DFT results

[HSE06 on r2SCAN geometries] In-Ga-Zn oxide (amorphous, 3:1:1 metal atomic ratio), O atom (neighbours Ga at 1.80 Å (which has 4 O), Ga at 1.82 Å (3 O); 3.84 Å from the defect) at an O vacancy holding one H (charge -1; as H on metal; the missing O was bonded to 2 In, 1 Ga and 1 Zn; nearest metals Zn at 2.0 Å, Ga at 2.1 Å, In at 2.3 Å, In at 2.5 Å and In at 3.2 Å) (remark: such values missed their lab check; a learned potential made the glass; it may ionize in a larger cell; metals trap two of the electrons, and in HSE06 such forms are almost never as stable as charge +1): ¹⁷O quadrupolar coupling constant C_Q = 4.61 MHz, η_Q = 0.79
[r²SCAN] In-Ga-Zn oxide (amorphous, 1:4:1 metal atomic ratio), O atom (bonded to 3 Ga; 2.89 Å from the defect) at an O vacancy (charge +2; the missing O was bonded to 1 In, 2 Ga and 1 Zn; nearest metals Ga at 1.9 Å, Zn at 2.2 Å, In at 2.3 Å, Ga at 2.4 Å and Ga at 3.5 Å) (remark: such values missed their lab check; a learned potential made the glass; includes a lasting rearrangement of the glass): ¹⁷O quadrupolar coupling constant C_Q = 5.64 MHz, η_Q = 0.33
[LAK on r2SCAN geometries] a-Ga-Zn-O (cation ratio Ga:Zn = 1:2), O atom (bonded to 1 Ga and 3 Zn; 3.80 Å from the defect) at an O vacancy (charge +2; the missing O was bonded to 1 Ga and 3 Zn; nearest metals Zn at 2.3 Å, Zn at 2.4 Å, Zn at 2.7 Å, Ga at 3.0 Å and Ga at 3.5 Å) (remark: such values missed their lab check; a learned potential made the glass): ¹⁷O quadrupolar coupling constant C_Q = 2.03 MHz
[r²SCAN] amorphous InGaZnO4 (a-InGaZnO4), O atom (bonded to 1 In, 1 Ga and 1 Zn; 3.29 Å from the defect) at an O vacancy holding one H (charge -1; as H on metal; the missing O was bonded to 3 In; nearest metals In at 1.7 Å, In at 1.8 Å, In at 2.2 Å, Zn at 3.1 Å and In at 3.2 Å) (remark: such values missed their lab check; a learned potential made the glass; it may ionize in a larger cell; metals trap two of the electrons, and in HSE06 such forms are almost never as stable as charge +1): ¹⁷O quadrupolar coupling constant C_Q = 4.29 MHz, η_Q = 0.29
[LAK on r2SCAN geometries] a-In-Ga-O (cation ratio In:Ga = 1:2), O atom (bonded to 1 In and 2 Ga; 3.34 Å from the defect) at an O vacancy holding one H (charge +1; as H on metal; the missing O was bonded to 1 In and 2 Ga; nearest metals Ga at 1.9 Å, In at 2.3 Å, Ga at 2.5 Å, Ga at 2.8 Å and Ga at 3.5 Å) (remark: such values missed their lab check; a learned potential made the glass; the sign means little, as η is near 1): ¹⁷O quadrupolar coupling constant C_Q = 4.94 MHz
[r²SCAN] In-Ga-Zn oxide (amorphous, 1:2:1 metal atomic ratio), O atom (bonded to 2 Ga and 1 Zn; 3.55 Å from the defect) at interstitial H (charge -1; as H on metal; nearest metals Zn at 1.6 Å, Zn at 1.8 Å, Zn at 2.9 Å, In at 3.3 Å and Ga at 3.5 Å) (remark: such values missed their lab check; a learned potential made the glass; usually not the lowest form at this charge; includes a lasting rearrangement of the glass): ¹⁷O quadrupolar coupling constant C_Q = 3.94 MHz, η_Q = 0.84
[HSE06 on r2SCAN geometries] a-In-Ga-O (cation ratio In:Ga = 1:1), O atom (bonded to 2 In and 1 Ga; 2.86 Å from the defect) at an O vacancy (charge +2; the missing O was bonded to 3 In; nearest metals In at 2.7 Å, In at 2.7 Å, Ga at 2.8 Å, In at 2.9 Å and In at 3.2 Å) (remark: such values missed their lab check; a learned potential made the glass): ¹⁷O quadrupolar coupling constant C_Q = 5.49 MHz
[LAK on r2SCAN geometries] In-Ga-Zn oxide (amorphous, 2:1:3 metal atomic ratio), O atom (bonded to 1 In, 1 Ga and 1 Zn at 1.82 to 2.13 Å), quenched sample no. 5, free of defects (remark: such values missed their lab check; a learned potential made the glass): ¹⁷O quadrupolar coupling constant C_Q = 4.14 MHz
[HSE06 on r2SCAN geometries] amorphous In-Ga-Zn oxide (In:Ga:Zn = 3:2:1), O atom (bonded to 2 In and 1 Ga; 3.96 Å from the defect) at an O vacancy holding one H (charge -1; as H on metal; the missing O was bonded to 1 In, 2 Ga and 1 Zn; nearest metals Ga at 1.8 Å, In at 1.9 Å, Ga at 2.3 Å, Zn at 2.3 Å and Ga at 3.5 Å) (remark: such values missed their lab check; a learned potential made the glass; metals trap two of the electrons, and in HSE06 such forms are almost never as stable as charge +1): ¹⁷O quadrupolar coupling constant C_Q = 2.02 MHz
[r²SCAN] In-Ga-Zn oxide (amorphous, 2:1:1 metal atomic ratio), O atom (bonded to 1 In, 1 Ga and 1 Zn; to 2 In, 1 Ga and 1 Zn without the defect; 3.31 Å from the defect) at an O vacancy (charge 0; the missing O was bonded to 2 In, 1 Ga and 1 Zn; nearest metals Ga at 2.2 Å, Zn at 2.2 Å, In at 2.3 Å, In at 2.6 Å and In at 3.0 Å) (remark: such values missed their lab check; a learned potential made the glass; includes a lasting rearrangement of the glass): ¹⁷O quadrupolar coupling constant C_Q = 5.41 MHz, η_Q = 0.25
[LAK on r2SCAN geometries] a-In-Ga-O (cation ratio In:Ga = 1:5), O atom (neighbours Ga at 1.83 Å (which has 4 O), Ga at 1.95 Å (5 O), In at 2.07 Å (4 O); 2.74 Å from the defect) at an O vacancy (charge +2; the missing O was bonded to 1 In and 2 Ga; nearest metals Ga at 2.2 Å, Ga at 2.4 Å, Ga at 2.8 Å, Ga at 2.8 Å and In at 2.9 Å) (remark: such values missed their lab check; a learned potential made the glass): ¹⁷O quadrupolar coupling constant C_Q = 5.61 MHz, η_Q = 0.43
[r2SCAN with semicore states] amorphous Ga2O3 (a-Ga2O3), O atom (bonded to 3 Ga at 1.83 to 1.90 Å), quenched sample no. 7, free of defects (remark: such values missed their lab check; a learned potential made the glass): ¹⁷O quadrupolar coupling constant C_Q = 4.40 MHz
[r2SCAN with semicore states] amorphous In-Ga oxide (In:Ga = 2:1), O atom (bonded to 3 In and 1 Ga at 2.06 to 2.26 Å), defect-free, quenched sample 5 (remark: such values missed their lab check; a learned potential made the glass): ¹⁷O quadrupolar coupling constant C_Q = -1.66 MHz
[HSE06 on r2SCAN geometries] a-In-Zn-O (cation ratio In:Zn = 2:1), O atom (bonded to 4 In; 2.95 Å from the defect) at an O vacancy with one H 2.5 Å away (charge -1; as H on metal; the missing O was bonded to 4 In; the metals nearest to the vacant site are In at 1.6 Å, In at 1.9 Å, In at 2.4 Å, In at 2.6 Å and Zn at 3.6 Å) (remark: such values missed their lab check; a learned potential made the glass; it may ionize in a larger cell; metals trap two of the electrons, and in HSE06 such forms are almost never as stable as charge +1): ¹⁷O quadrupolar coupling constant C_Q = -2.62 MHz
[LAK on r2SCAN geometries] a-Ga-Zn-O (cation ratio Ga:Zn = 5:1), O atom (bonded to 2 Ga and 1 Zn at 1.80 to 1.95 Å), quenched sample no. 7, free of defects (remark: such values missed their lab check; a learned potential made the glass): ¹⁷O quadrupolar coupling constant C_Q = 4.00 MHz
[LAK on r2SCAN geometries] a-Ga-Zn-O (cation ratio Ga:Zn = 1:1), O atom (bonded to 1 Ga and 2 Zn; 3.46 Å from the defect) at an O vacancy (charge 0; the missing O was bonded to 1 Ga and 3 Zn; nearest metals Zn at 1.4 Å, Zn at 1.8 Å, Zn at 2.1 Å, Ga at 2.2 Å and Ga at 3.5 Å) (remark: such values missed their lab check; a learned potential made the glass): ¹⁷O quadrupolar coupling constant C_Q = 3.98 MHz
[LAK on r2SCAN geometries] In-Ga-Zn oxide (amorphous, 1:3:2 metal atomic ratio), O atom (bonded to 1 In, 2 Ga and 1 Zn at 1.96 to 2.16 Å), quenched sample no. 8, free of defects (remark: such values missed their lab check; a learned potential made the glass): ¹⁷O quadrupolar coupling constant C_Q = -2.93 MHz
[HSE06 on r2SCAN geometries] amorphous In2O3, O atom (bonded to 4 In; 2.74 Å from the defect) at an O vacancy with one H 3.8 Å away (charge -1; as H on metal; the missing O was bonded to 3 In; the metals nearest to the vacant site are In at 1.8 Å, In at 1.9 Å, In at 2.2 Å, In at 3.5 Å and In at 3.5 Å) (remark: such values missed their lab check; a learned potential made the glass; it may ionize in a larger cell; metals trap two of the electrons, and in HSE06 such forms are almost never as stable as charge +1): ¹⁷O quadrupolar coupling constant C_Q = -2.86 MHz
[HSE06 on r2SCAN geometries] a-In-Zn-O (cation ratio In:Zn = 1:2), O atom (bonded to 1 In and 2 Zn; 3.70 Å from the defect) at an O vacancy holding one H (charge -1; as H on metal; the missing O was bonded to 2 In and 2 Zn; nearest metals Zn at 1.9 Å, In at 1.9 Å, Zn at 2.4 Å, In at 2.6 Å and Zn at 3.0 Å) (remark: such values missed their lab check; a learned potential made the glass; it may ionize in a larger cell; metals trap two of the electrons, and in HSE06 such forms are almost never as stable as charge +1): ¹⁷O quadrupolar coupling constant C_Q = -2.47 MHz
[r²SCAN] a-Ga-Zn-O (cation ratio Ga:Zn = 2:1), O atom (of a hydroxyl; neighbours Ga at 1.93 Å (which has 5 O), Zn at 2.18 Å (5 O), Zn at 2.24 Å (5 O); H at 0.971 Å; 0.97 Å from the defect) at interstitial H (charge +1; as a hydroxyl; nearest metals Ga at 2.3 Å, Zn at 2.6 Å, Zn at 2.6 Å, Ga at 3.0 Å and Zn at 3.3 Å) (remark: such values missed their lab check; a learned potential made the glass): ¹⁷O quadrupolar coupling constant C_Q = -5.45 MHz, η_Q = 0.69
[LAK on r2SCAN geometries] amorphous In-Ga-Zn oxide (In:Ga:Zn = 5:1:6), O atom (bonded to 2 In and 2 Zn at 1.99 to 2.34 Å), defect-free, quenched sample 6 (remark: such values missed their lab check; a learned potential made the glass): ¹⁷O quadrupolar coupling constant C_Q = -1.93 MHz
[LAK on r2SCAN geometries] a-In-Zn-O (cation ratio In:Zn = 1:1), O atom (bonded to 3 In and 1 Zn at 1.99 to 2.29 Å), quenched sample no. 5, free of defects (remark: such values missed their lab check; a learned potential made the glass): ¹⁷O quadrupolar coupling constant C_Q = 2.64 MHz